{"formula": "orthorhombic NiSi", "sg": "Pnma", "case": "MnP-type cell with c > a > b, balanced biaxial tensile strain in (100), normal direction unconstrained", "xc": "r2SCAN", "ρv² of the softest acoustic branch as q → 0 (ε_biaxial = 6%) [GPa]": 27.2}